CdTiCl₆ in R3̄
functional: DFT (PBEsol)
optical constant k at λ = 193 nm: 0.805

InAl4As4Sb in I-4m2, at 8 GPa
functional: DSH
remark: doubtful
optical constant k at λ = 193 nm: 2.940

potassium niobate in Pm3̄m, ε_[001] = +0.5%, uniaxial
functional: DFT (PBEsol)
remark: doubtful: two programs disagree under PBEsol
optical constant k at λ = 193 nm: 0.568

Ag₂HgSiS₄ in Pmn2₁
functional: DFT (PBEsol)
optical constant k at λ = 193 nm: 1.660